Calculated properties

| compound | system | method | remark | result |
|---|---|---|---|---|
| monoclinic gallium sesquioxide | vanadium on the gallium site, charge 0, spin 1, on the Ga site with 6 O at a mean 2.00 Å, about Cs symmetry, nucleus: V with 6 O at 1.95 to 2.09 Å, part of the defect and with the most spin | HSE | - | net unpaired spin inside the atomic Voronoi polyhedron 1.859 electrons; s-orbital spin population in the atom's PAW sphere 0.011 electrons; PAW-sphere p spin population of the atom 0.014 electrons; d-orbital spin population in the atom's PAW sphere 1.830 electrons |
| fluorinated m-HfO2(001) with 7.6 bridging F/nm² | O atom (bonded to O and 2 Hf of the surface) of adsorbed atomic O, adsorption density 0.95 nm⁻² | r2SCAN on r2SCAN+rVV10 geometries | one of several forms of this termination; the surface is metastable, as it has a lower form; less sure, as electrons probably drifted into a level that the hole pulls down | net Bader charge of the core-ionized oxygen atom, core-hole charge included -0.35 e; screening electrons gained by the adsorbate with the core hole (Bader count, which overstates charge transfer) 0.72 |